[HSE06] α-quartz silicon dioxide in P3₂21, no. 154, Mg_Si–Mg_Si pair (remark: Mg_Si–Mg_Si can rearrange into a lower defect): binding energy (EF at midgap, positive = bound) = -0.25 eV
[r2SCAN] HfZrO4 in Pc, Sc on Hf's site next to Ta on Hf's site, an ordered alloy: trap level Et − Ev (+/0) = -0.03 eV, trap level Et − Ev (0/-) = 4.10 eV
[HSE06] caesium thiocyanate in Pnma, no. 62, Hᵢ defect: trap level Et − Ev (+/0) = 2.81 eV, trap depth Ec − Et (+/0) = 2.64 eV, trap level Et − Ev (0/-) = 2.89 eV, trap depth Ec − Et (0/-) = 2.56 eV
[r2SCAN] Sn₄C₂O₁₂P₂ in P2₁/c, no. 14, (011) surface plane, terminated by O over SnO, P and SnO: surface relaxation Δz of the outer O atoms (relative to the slab center, outward positive) = -0.46 Å